Crystal & Space group & System & Theory & Work function [eV] \\
\hline
Sn2Te3Tl & #71 & (103) facet & r2SCAN+rVV10 & 4.7 \\
P3Pd2Sr3 & #189 & (30-32) facet & DFT-r2SCAN & 3.5 \\
FeGa & P4/mmm & (112) surface & DFT-r2SCAN & 4.4 \\
NZr3 & #167 & (11-26) facet & DFT-r2SCAN & 3.1 \\
InTi2Zn & #123 & (111) facet & DFT-r2SCAN & 4.3 \\
Rh4Si2Zn & #123 & (111) facet & DFT-r2SCAN & 4.6 \\
N4Sc5Zr & #12 & (100) facet & DFT-r2SCAN & 2.6 \\
Ti5Ga3B & P63/mcm & (11-22) surface & DFT-r2SCAN & 3.9 \\
Sc2Co & I4/mcm & (312) surface & DFT-r2SCAN & 3.0 \\
ErMnAl & Imma & (031) surface & DFT-r2SCAN & 3.6 \\
ScBC & P63/mmc & (10-12) surface & DFT-r2SCAN & 3.6 \\
ZnAl2Si & P4/mmm & (111) surface & r2SCAN+rVV10 & 4.1 \\
Mo3Sb7 (molybdenum antimonide) & #229 & (100) facet & DFT-r2SCAN & 4.7 \\
GaNi6Ti & #123 & (112) facet, NM calculation & DFT-PBEsol & 5.0 \\
Cu4Pr3Si4 & #71 & (110) facet & DFT-r2SCAN & 3.4 \\
C2Ta2Zr & #71 & (001) facet & DFT-r2SCAN & 2.6 \\